Formula & System & Functional & Remark & Result \\
\hline
In-Zn-O in the amorphous phase (In:Zn at. ratio 1:3) & Zn atom (bonded to 4 O; 3.46 Å from the defect) at an O vacancy with one H 2.1 Å away (charge -1; as H on metal; the missing O was bonded to 2 In and 2 Zn; the metals nearest to the vacant site are Zn at 1.7 Å, In at 2.0 Å, Zn at 2.3 Å, In at 2.6 Å and Zn at 2.6 Å) & r²SCAN & such values missed their lab check; a learned potential made the glass; it may ionize in a larger cell; metals trap two of the electrons, and in HSE06 such forms are almost never as stable as charge +1 & zinc-67 quadrupolar coupling C_Q 20.2 MHz; EFG asymmetry parameter η 0.31 \\
In-Zn-O in the amorphous phase (In:Zn at. ratio 1:1) & Zn atom (bonded to 4 O; 1.99 Å from the defect) at an O vacancy (charge +2; the missing O was bonded to 1 In and 2 Zn; nearest metals Zn at 2.0 Å, Zn at 2.1 Å, In at 2.2 Å, Zn at 3.4 Å and Zn at 3.6 Å) & r²SCAN & such values missed their lab check; a learned potential made the glass & zinc-67 quadrupolar coupling C_Q 13.3 MHz; EFG asymmetry parameter η 0.51 \\
Ga-Zn-O in the amorphous phase (Ga:Zn at. ratio 1:2) & Zn atom (bonded to 3 O and 1 H; to 4 O without the defect; 1.95 Å from the defect) at an O vacancy holding two H (charge +2; as one H on metal and a hydroxyl; the missing O was bonded to 1 Ga and 3 Zn; nearest metals Ga at 1.7 Å, Zn at 2.1 Å, Zn at 2.3 Å, Zn at 2.9 Å and Ga at 3.4 Å) & r²SCAN & such values missed their lab check; a learned potential made the glass & zinc-67 quadrupolar coupling C_Q 38.8 MHz; EFG asymmetry parameter η 0.55 \\
Ga-Zn-O in the amorphous phase (Ga:Zn at. ratio 2:1) & Zn atom (bonded to 5 O; 2.55 Å from the defect) at interstitial H (charge -1; as a hydroxyl; nearest metals Zn at 2.4 Å, Ga at 2.4 Å, Ga at 2.4 Å, Zn at 2.5 Å and Ga at 2.6 Å) & LAK on r²SCAN geometries & such values missed their lab check; a learned potential made the glass; metals trap two of the electrons; includes a lasting rearrangement of the glass & zinc-67 quadrupolar coupling C_Q 10.6 MHz \\
a-In–Ga–Zn–O with cation ratio In:Ga:Zn = 1:1:2 & Zn atom (bonded to 3 O and 1 H; to 4 O without the defect; 1.87 Å from the defect) at an O vacancy holding two H (charge 0; as two H on metals; the missing O was bonded to 1 Ga and 2 Zn; nearest metals Ga at 1.9 Å, Zn at 1.9 Å, Zn at 2.1 Å, Zn at 3.1 Å and Ga at 3.3 Å) & r²SCAN & such values missed their lab check; a learned potential made the glass & zinc-67 quadrupolar coupling C_Q 29.5 MHz; EFG asymmetry parameter η 0.56 \\
a-In–Ga–Zn–O with cation ratio In:Ga:Zn = 2:1:2 & Zn atom (bonded to 3 O and 1 H; to 4 O without the defect; 1.67 Å from the defect) at an O vacancy holding one H (charge +1; as H on metal; the missing O was bonded to 1 Ga and 3 Zn; nearest metals Zn at 2.0 Å, Zn at 2.2 Å, Ga at 2.3 Å, Zn at 2.7 Å and Zn at 3.3 Å) & LAK on r²SCAN geometries & such values missed their lab check; a learned potential made the glass & zinc-67 quadrupolar coupling C_Q -16.5 MHz \\
In-Zn-O in the amorphous phase (In:Zn at. ratio 1:5) & Zn atom (bonded to 3 O; to 4 O without the defect; 3.11 Å from the defect) at an O vacancy holding one H (charge +1; as H on metal; the missing O was bonded to 4 Zn; nearest metals Zn at 1.9 Å, Zn at 2.0 Å, Zn at 2.1 Å, Zn at 2.1 Å and Zn at 3.5 Å) & LAK on r²SCAN geometries & such values missed their lab check; a learned potential made the glass & zinc-67 quadrupolar coupling C_Q 57.9 MHz \\
a-In–Ga–Zn–O with cation ratio In:Ga:Zn = 5:1:3 & Zn atom (bonded to 4 O; 3.48 Å from the defect) at an O vacancy holding one H (charge -1; as H on metal; the missing O was bonded to 4 In; nearest metals In at 1.8 Å, In at 1.9 Å, In at 2.1 Å, In at 2.8 Å and Ga at 3.7 Å) & LAK on r²SCAN geometries & such values missed their lab check; a learned potential made the glass; it may ionize in a larger cell; metals trap two of the electrons, and in HSE06 such forms are almost never as stable as charge +1; the sign means little, as η is near 1 & zinc-67 quadrupolar coupling C_Q -23.4 MHz \\